monoclinic HfO<sub>2</sub> in P2<sub>1</sub>/c, No. 14, niobium-on-hafnium substitution, net magnetization 1 μB (q = 0), 2 μB (q = -1); DFT-HSE06 (remark: such barriers missed their lab check, and real ones can be far lower); classical barrier to electron trapping by the defect in charge state 0, from configuration-coordinate curves 0.03 eV; activation barrier for capture of an electron at charge 0, Marcus model 0.02 eV
low quartz (SiO<sub>2</sub>), iron-on-silicon substitution, net magnetization 4 μB (q = 0), 5 μB (q = -1), metastable geometry for q = -1; DFT-r2SCAN (remark: such barriers missed their lab check, and real ones can be far lower); classical barrier to electron trapping by the defect in charge state 0, from configuration-coordinate curves 1.91 eV; activation barrier for capture of an electron at charge 0, Marcus model 2.34 eV; Marcus hole-capture barrier, q = -1 0.18 eV
β-Si3N4 in P63/m, interstitial C, net spin 1 μB at charge -1 and 0 μB at charge -2, in a metastable form at charge -1; DFT-r2SCAN (remark: from an extrapolated curve; such barriers missed their lab check, and real ones can be far lower); classical hole-capture energy barrier from the crossing of the configuration-coordinate curves, initial charge -2 0.36 eV
Si, complex formed by a substitutional gold atom and a substitutional carbon atom, net magnetization 0 μB (q = +1), 1 μB (q = 0); DFT-HSE06 (remark: from an extrapolated curve; such barriers missed their lab check, and real ones can be far lower); classical barrier to electron trapping by the defect in charge state +1, from configuration-coordinate curves 1.42 eV
4H-SiC in P6<sub>3</sub>mc, No. 186, tantalum-on-silicon substitution, quasi-cubic Si site, spin moment 1 μB in charge state 0 and 2 μB in charge state -1; DFT-r2SCAN (remark: one charge would lose its carrier to a band; the carrier changes its orbital on the way; such barriers missed their lab check, and real ones can be far lower); classical barrier to electron trapping by the defect in charge state 0, from configuration-coordinate curves 0.14 eV; activation barrier for capture of an electron at charge 0, Marcus model 0.14 eV